formula & space group & case & functional & remark & result \\
\hline
Co4LaCaP4(101) slab & P4/mmm, no. 123 & 14.2 Å thick layer & PBEsol & - & density of states within about 0.2 eV of the Fermi energy 0.642 states/eV per atom; spin polarisation of the electronic states near the Fermi level 20.29 %; largest on-site spin moment 0.537 μB \\
Zn8Pd(100) slab & I4/mmm, no. 139 & 8.1 Å thick layer & HSE06 & doubtful & density of states within about 0.2 eV of the Fermi energy 0.308 states/eV per atom \\
Sc2HfRu3 & P4/mmm & - & HSE06 & - & density of states within about 0.2 eV of the Fermi energy 0.413 states/eV per atom \\
Sc2Ge(001) slab & P4/nmm, no. 129 & 22.3 Å thick layer & PBEsol & - & density of states within about 0.2 eV of the Fermi energy 0.731 states/eV per atom \\
Cu2Hf & P6/mmm, no. 191 & - & HLE17 & - & density of states within about 0.2 eV of the Fermi energy 0.496 states/eV per atom; Fermi velocity averaged over the Fermi surface 4.281 10⁵ m/s \\
InIr2Mg(110) slab & Fm-3m, no. 225 & 8.9 Å thick layer & PBEsol & doubtful & density of states within about 0.2 eV of the Fermi energy 0.801 states/eV per atom \\
Al2CoFe & Fm-3m, no. 225 & - & r2SCAN & - & density of states within about 0.2 eV of the Fermi energy 0.677 states/eV per atom; Fermi velocity averaged over the Fermi surface 3.612 10⁵ m/s \\
Co2Pt & - & (001) film, about 11 Å thick, with Fe for the outermost Co & LDA & - & density of states within about 0.2 eV of the Fermi energy 1.236 states/eV per atom; largest on-site spin moment 2.854 μB \\
RhTa(100) slab & Pmma, no. 51 & 20.4 Å thick layer & r2SCAN & - & density of states within about 0.2 eV of the Fermi energy 0.691 states/eV per atom \\
Cu3YP2(001) slab & C2/m, no. 12 & 19.0 Å thick layer & HSEsol & - & density of states within about 0.2 eV of the Fermi energy 0.180 states/eV per atom \\
In6Ni4La(001) slab & I-42m, no. 121 & 14.2 Å thick layer & r2SCAN & - & density of states within about 0.2 eV of the Fermi energy 0.692 states/eV per atom \\
CuAgLa2(110) slab & Pmc2_1, no. 26 & 7.3 Å thick layer & BEEF-vdW & - & density of states within about 0.2 eV of the Fermi energy 1.222 states/eV per atom \\
MoTi4HfN6(100) slab & C2/m, no. 12 & 9.1 Å thick layer & SOGGA & - & density of states within about 0.2 eV of the Fermi energy 0.379 states/eV per atom \\
Pd2Mo(0001) slab & R-3m, no. 166 & 6.7 Å thick layer & r2SCAN & - & density of states within about 0.2 eV of the Fermi energy 1.018 states/eV per atom \\
CaSr6Ba2 & C2/m, no. 12 & - & r2SCAN & - & density of states within about 0.2 eV of the Fermi energy 1.289 states/eV per atom \\
Fe3Al2Si & P63/mmc & (10-10) surface, 12.4 Å film & HISS & - & density of states within about 0.2 eV of the Fermi energy 0.220 states/eV per atom; spin polarisation of the electronic states near the Fermi level -6.91 %; largest on-site spin moment 2.814 μB \\
Al3CrLa3Ge2 & P-62m, no. 189 & - & PBEsol & - & density of states within about 0.2 eV of the Fermi energy 0.389 states/eV per atom; spin polarisation of the electronic states near the Fermi level -8.77 %; Voigt–Reuss–Hill shear modulus 53.63 GPa; VRH-averaged elastic modulus E 130.1 GPa; second-order elastic constant C11 119.7 GPa; second-order elastic constant C12 35.75 GPa \\
Hf2ZrNi & P4/mmm & (110) surface, 6.7 Å film & r²SCAN+rVV10 & - & density of states within about 0.2 eV of the Fermi energy 1.128 states/eV per atom \\
Pt2KCsO4(010) slab & Amm2, no. 38 & 5.1 Å thick layer & PBEsol & doubtful & density of states within about 0.2 eV of the Fermi energy 0.512 states/eV per atom \\
Ca2PdAl3 & P63/mmc & (10-10) surface, 4.8 Å film & r²SCAN+SOC & - & density of states within about 0.2 eV of the Fermi energy 0.843 states/eV per atom \\
Al5NiRh2Ru2 & - & (110) thin film, ≈8-Å-thick layer & r2SCAN & - & density of states within about 0.2 eV of the Fermi energy 0.443 states/eV per atom \\
AlPt2Y(10-10) slab & P6_3/mmc, no. 194 & 11.2 Å thick layer & PBEsol & - & density of states within about 0.2 eV of the Fermi energy 0.533 states/eV per atom \\
Cu2Ta(11-20) slab & P6/mmm, no. 191 & 4.2 Å thick layer & r²SCAN+SOC & - & density of states within about 0.2 eV of the Fermi energy 1.080 states/eV per atom \\
Ga2In2N3As & Cm, no. 8 & - & r2SCAN & - & density of states within about 0.2 eV of the Fermi energy 0.106 states/eV per atom; Voigt–Reuss–Hill shear modulus 49.34 GPa; VRH-averaged elastic modulus E 129.0 GPa; ν (Hill average) 0.307; empirical Vickers hardness estimate 7.451 GPa; vL (polycrystal) 5.303 km/s \\
Sc3AuGa2 & P4/mmm & - & SOGGA & doubtful & density of states within about 0.2 eV of the Fermi energy 0.795 states/eV per atom \\
MoTaTe4 & Pmn2_1, no. 31 & two-dimensional (2D) nanosheet, 2L & r²SCAN+SOC & - & density of states within about 0.2 eV of the Fermi energy 0.417 states/eV per atom \\
RhPtLaGe2(100) slab & P4/nmm, no. 129 & 8.5 Å thick layer & r²SCAN+SOC & - & density of states within about 0.2 eV of the Fermi energy 0.609 states/eV per atom \\
Sc4STe5(100) slab & C2/m, no. 12 & 8.4 Å thick layer & r²SCAN+SOC & - & density of states within about 0.2 eV of the Fermi energy 0.178 states/eV per atom \\
Sr4S3(10-11) slab & R-3m, no. 166 & 10.9 Å thick layer & PBEsol & - & density of states within about 0.2 eV of the Fermi energy 0.368 states/eV per atom \\
WZrO4(110) slab & I4_1/amd, no. 141 & 5.2 Å thick layer & PBEsol & - & density of states within about 0.2 eV of the Fermi energy 0.252 states/eV per atom \\
NbSe5 & Cmcm, no. 63 & two-dimensional (2D) nanosheet, 1L & LDA & - & density of states within about 0.2 eV of the Fermi energy 0.301 states/eV per atom \\
In4ZnPd(101) slab & P4/mmm, no. 123 & 11.1 Å thick layer & EV93 & - & density of states within about 0.2 eV of the Fermi energy 0.435 states/eV per atom \\